Formula & System & Functional & Remark & Initial-state zinc 1s core-electron binding energy minus its mean value in the film without defects [eV] & Zn 1s binding energy shift in the initial-state approximation, relative to the same atom without the defect [eV] \\
\hline
a-InGaZnO4 (cooling rate 270 K/ps) & Zn atom (bonded to 4 O; to 5 O without the defect; 2.23 Å from the defect) at an O vacancy (charge 0; the missing O was bonded to 2 In, 1 Ga and 1 Zn; nearest metals Ga at 1.5 Å, Zn at 2.2 Å, In at 2.3 Å, In at 2.8 Å and Ga at 3.3 Å) & r2SCAN & not checked against measurements; a learned potential made the glass; with the core hole its sign may differ & 0.39 & 0.04 \\